Calculated properties

r²SCAN+rVV10 gives NpOAt [P4/nmm, no. 129] an absolute value of the spin moment μ_S at the Np site (SOC included) of 3.20 Bohr magnetons. r2SCAN gives the (001) surface of Ca2PdCu [P21/m, no. 11] (Ca-terminated, with Cu beneath) a surface energy per unit area of 0.86 J m-2. HSE06 gives a defect pair of a substitutional Ta impurity at the Hf site and a substitutional Zr impurity at the Hf site in HfO2 [Pca21, no. 29] (remark: some electrons of Ta_Hf–Zr_Hf(-4) may be the host's own; some electrons of Ta_Hf–Zr_Hf(-5) may be the host's own; Ta_Hf–Zr_Hf(-5) may not be converged) a (-4/-5) CTL above the VBM of 5.65 eV and a (-4/-5) CTL below the CBM of 0.44 eV. r2SCAN predicts that the (110) surface of rock-salt ZrN [Fm-3m, no. 225] (ZrN-terminated, with ZrN beneath) has a surface energy per unit area of 2.81 J m-2. r²SCAN with HSE06 band edges predicts that a substitutional Mg impurity at the Cu site in Cu6Zn3Sn3Se4S8 [Cm, no. 8] (site 4b at 0.34 0.24 0.67) has a (+1/0) CTL above the VBM of 0.92 eV and a (+1/0) CTL below the CBM of 0.01 eV. r2SCAN gives the (110) surface of CaC2 [I4/mmm, no. 139] (CaC2-terminated, with CaC2 beneath, from the bulk band edges) an ionisation energy of 5.19 eV. r²SCAN+rVV10 with HSE06 band edges predicts that a substitutional F impurity at the Te site in AgIn2SbTe2 [Cmc21, no. 36] has a (0/-1) CTL above the VBM of 0.07 eV and a (0/-1) CTL below the CBM of 0.40 eV. r2SCAN predicts that an isolated Pt solute atom in fluorite-type NiSi2 (remark: it replaces Si) has an enthalpy of solution at saturation of -0.10 eV and a solute misfit volume of -0.9 Å³ per solute atom.